With DFT (r2SCAN), we obtain for Cd incorporated on the Al sublattice (Cd_Al) (site 2 of 5) in GaAl₅N₅P (space group P3m1, no. 156) (1/15 substitution) (remark: doubtful: it includes the strain energy of another functional's geometry) a substitution energy of 3.02 eV.
With MACE-MPA-0 (machine-learned potential), we obtain for Cu incorporated on the Zn sublattice (Cu_Zn) (site 5 of 5) in MgZn₅O₆ (space group Cm, no. 8) (1/15 substitution) a substitution energy of 2.21 eV.
With DFT-PBE, we obtain for S incorporated on the C sublattice (S_C) in Si₄CGe₃ (space group Amm2, no. 38) (1/4 substitution) a substitution energy of -2.87 eV.
With DFT-PBE, we obtain for Cl incorporated on the C sublattice (Cl_C) in NbCrAlC (space group P6₃mc, no. 186) (1/8 substitution) (remark: doubtful: it includes the strain energy of another functional's geometry) a substitution energy of 2.98 eV.
Calculations on Ru substituting for Co in CoNiSi4 (space group Pmmn) (1 in 4) with LAK (remark: doubtful: it includes the strain energy of another functional's geometry) yield a substitution energy of 0.15 eV.
Calculations on As incorporated on the S sublattice (As_S) (site 2 of 2) in Zr₃S₂Se₄ (space group R3, no. 146) (1/8 substitution) with r2SCAN+D3(BJ)-ATM (remark: doubtful) yield a substitution energy of 2.76 eV.
With MACE-MPA-0 (machine-learned potential), we obtain for In incorporated on the Sn sublattice (In_Sn) in SnMoSe₄ (space group P6̄m2, no. 187) (1/4 substitution) (remark: doubtful: it includes the strain energy of another functional's geometry) a substitution energy of 0.01 eV.
With DFT (r2SCAN), we obtain for Zn incorporated on the Au sublattice (Zn_Au) (13-fold site) in gamma-brass Au₅Cd₈ (1/10 substitution) (remark: doubtful) a substitution energy of 0.27 eV.
With DFT-PBE, we obtain for Pt incorporated on the Pd sublattice (Pt_Pd) in CaPdBr₆ (space group R3̄, no. 148) (1/4 substitution) a substitution energy of -0.33 eV.
With DFT (r2SCAN), we obtain for Ge substituting for Ga (site 1 of 2) in In3Ga2AlN6 (space group Cm) (1 in 6) a substitution energy of 1.54 eV.
Calculations on C incorporated on the As sublattice (C_As) in Ga₂AlP₂As (space group P3m1, no. 156) (1/4 substitution) with DFT-PBE yield a substitution energy of 2.30 eV.
With DFT (r2SCAN), we obtain for Pb incorporated on the In sublattice (Pb_In) in In₂GaAlO₆ (space group P6̄m2, no. 187) (1/6 substitution) a substitution energy of 3.00 eV.
Calculations on Si incorporated on the Ga sublattice (Si_Ga) in ordered In₀.₅Ga₀.₅Se (space group P3̄m1, no. 164) ((0001)-oriented, in-plane biaxial strain of -1.2%, 1 of 8 sites doped) with PBE+D4 (remark: doubtful: it includes the strain energy of another functional's geometry) yield a substitution energy of 1.52 eV.
Calculations on Br incorporated on the S sublattice (Br_S) (site 2 of 3) in ordered ZnS₀.₆Se₀.₄ (space group Cm, no. 8) (1/9 substitution) with SevenNet-0 (machine-learned potential) yield a substitution energy of 0.34 eV.
Calculations on Zn incorporated on the Ga sublattice (Zn_Ga) in GaAl₃In₂N₆ (space group P3m1, no. 156) (1/4 substitution) with DFT-PBE yield a substitution energy of 2.02 eV.
With rev-vdW-DF2, we obtain for B incorporated on the C sublattice (B_C) (site 3 of 4) in Sn₂Si₃C₄Ge (space group Cm, no. 8) (1/12 substitution) (remark: doubtful: it includes the strain energy of another functional's geometry) a substitution energy of -1.02 eV.
With DFT-PBE, we obtain for Cr incorporated on the Mo sublattice (Cr_Mo) (site 1 of 3) in WMo₃S₂Se₆ (space group Cm, no. 8) (1/6 substitution) (remark: doubtful: it includes the strain energy of another functional's geometry) a substitution energy of 0.88 eV.
With MACE-MPA-0+D3(BJ) (machine-learned potential), we obtain for Ga incorporated on the W sublattice (Ga_W) (site 1 of 4) in ordered WS₀.₂₅Se₁.₇₅ (space group P3m1, no. 156) (1/12 substitution) a substitution energy of 2.42 eV.
With DFT-PBE, we obtain for As incorporated on the Si sublattice (As_Si) (site 2 of 2) in Ba₂AgSi₃ (space group Fddd, no. 70) (1/12 substitution) a substitution energy of -0.61 eV.
Calculations on P incorporated on the C sublattice (P_C) (next to 2 Hf and 4 Ta) in HfTaC₂ (space group P4/mmm, no. 123) (1/16 substitution) with PET-OMat-S (machine-learned potential) yield a substitution energy of 1.31 eV.
Calculations on Br substituting for Se (site 1 of 2) in Sn4S3Se2Te3 (space group Pm) (1 in 4) with rVV10 (remark: doubtful: it includes the strain energy of another functional's geometry) yield a substitution energy of -0.84 eV.
Calculations on Bi incorporated on the Se sublattice (Bi_Se) (next to 3 Mo) in ordered Mo₀.₅W₀.₅Se₂ (space group P6̄m2, no. 187) (1/16 substitution) with DFT (LDA) (remark: doubtful: it includes the strain energy of another functional's geometry) yield a substitution energy of 2.17 eV.
With DFT-PBE, we obtain for S incorporated on the F sublattice (S_F) in rock-salt LiF (1/27 substitution) a substitution energy of 7.40 eV.
Calculations on In substituting for Ga in zinc-blende GaSb (space group F-43m) (1 in 16) with DFT-PBEsol (remark: doubtful: it includes the strain energy of another functional's geometry) yield a substitution energy of 0.18 eV.